Computed values

## Zr2AuH2 (I4/mmm, No. 139)
r²SCAN results
mean interband contribution to Im ε between 800 and 2500 nm: 19.9
⟨σ_abs⟩/V over the 700–1350 nm band for a small sphere in H₂O: 8.9 μm² per μm³
⟨σ_abs⟩/V over the 400–700 nm band for a small sphere in H₂O: 19.1 μm² per μm³

## pyrite-type palladium diarsenide
r²SCAN results
mean interband contribution to Im ε between 800 and 2500 nm: 29.3
⟨σ_abs⟩/V over the 700–1350 nm band for a small sphere in H₂O: 2.9 μm² per μm³
⟨σ_abs⟩/V over the 400–700 nm band for a small sphere in H₂O: 8.6 μm² per μm³

## YHf3S6 (C2/m, No. 12)
r²SCAN results
mean interband contribution to Im ε between 800 and 2500 nm: 3.3
⟨σ_abs⟩/V over the 700–1350 nm band for a small sphere in H₂O: 17.9 μm² per μm³
⟨σ_abs⟩/V over the 400–700 nm band for a small sphere in H₂O: 14.2 μm² per μm³

## Ta3CAs (Cmcm)
r²SCAN results
mean interband contribution to Im ε between 800 and 2500 nm: 41.6
⟨σ_abs⟩/V over the 700–1350 nm band for a small sphere in H₂O: 4.7 μm² per μm³
⟨σ_abs⟩/V over the 400–700 nm band for a small sphere in H₂O: 14.0 μm² per μm³

## ZnAl (P63/mmc)
r²SCAN results
mean interband contribution to Im ε between 800 and 2500 nm: 81.3
⟨σ_abs⟩/V over the 700–1350 nm band for a small sphere in H₂O: 1.2 μm² per μm³
⟨σ_abs⟩/V over the 400–700 nm band for a small sphere in H₂O: 3.0 μm² per μm³

## NbMoSeS2 (P21/m, No. 11)
r²SCAN results
mean interband contribution to Im ε between 800 and 2500 nm: 10.4
⟨σ_abs⟩/V over the 700–1350 nm band for a small sphere in H₂O: 5.1 μm² per μm³
⟨σ_abs⟩/V over the 400–700 nm band for a small sphere in H₂O: 8.9 μm² per μm³

## ScZn2Ga3 (P-3m1, No. 164)
r²SCAN results
mean interband contribution to Im ε between 800 and 2500 nm: 89.3
⟨σ_abs⟩/V over the 700–1350 nm band for a small sphere in H₂O: 2.1 μm² per μm³
⟨σ_abs⟩/V over the 400–700 nm band for a small sphere in H₂O: 8.6 μm² per μm³

## LiMgPt (F-43m, No. 216)
r²SCAN results
mean interband contribution to Im ε between 800 and 2500 nm: 14.2
⟨σ_abs⟩/V over the 700–1350 nm band for a small sphere in H₂O: 7.7 μm² per μm³
⟨σ_abs⟩/V over the 400–700 nm band for a small sphere in H₂O: 25.4 μm² per μm³

## Na7Pd2As (C2/m)
r²SCAN results
mean interband contribution to Im ε between 800 and 2500 nm: 18.8
⟨σ_abs⟩/V over the 700–1350 nm band for a small sphere in H₂O: 8.5 μm² per μm³
⟨σ_abs⟩/V over the 400–700 nm band for a small sphere in H₂O: 54.0 μm² per μm³

## MgIr7 (Fm-3m, No. 225)
r²SCAN results
mean interband contribution to Im ε between 800 and 2500 nm: 78.2
⟨σ_abs⟩/V over the 700–1350 nm band for a small sphere in H₂O: 2.0 μm² per μm³
⟨σ_abs⟩/V over the 400–700 nm band for a small sphere in H₂O: 8.5 μm² per μm³

## SrPd2Ge2 (I4/mmm, No. 139)
r²SCAN results
mean interband contribution to Im ε between 800 and 2500 nm: 19.0
⟨σ_abs⟩/V over the 700–1350 nm band for a small sphere in H₂O: 8.5 μm² per μm³
⟨σ_abs⟩/V over the 400–700 nm band for a small sphere in H₂O: 27.7 μm² per μm³

## tin triphosphide (SnP3) (R-3m, No. 166)
r²SCAN results
mean interband contribution to Im ε between 800 and 2500 nm: 13.3
⟨σ_abs⟩/V over the 700–1350 nm band for a small sphere in H₂O: 7.1 μm² per μm³
⟨σ_abs⟩/V over the 400–700 nm band for a small sphere in H₂O: 9.5 μm² per μm³